Computed values

GdMnRuSn2 (I-4m2, tetragonal) | DFT (PBEsol) | ΔH_f -0.26 eV atom⁻¹
AuCuIn2Bi4 (P3m1, trigonal), (0001) in-plane biaxial strain of +1%, no out-of-plane cell relaxation | DFT (PBEsol) | DOS within ~0.2 eV of E_F 0.504 states/eV per atom | energy relative to the unstrained structure 1.794 meV per atom | mean biaxial stress (tension positive) 1.206 GPa